First-principles data

Formula; Space group; Case; Functional; Result
BaCrF₆ (barium chromium fluoride); No. 166; under 12 GPa pressure; r²SCAN+SOC; "N(E) within ~0.2 eV of EF 0.604 states/eV per atom; highest spin moment of any atom 1.975 Bohr magnetons; largest orbital moment magnitude on any atom 0.141 Bohr magnetons"
MgScTiCSn; No. 47; +0.75% axial strain in the [010] direction; r2SCAN meta-GGA; "first-shell Ti bond distance (max.) 2.136 angstrom; average strain perpendicular to the loading direction -0.119 %"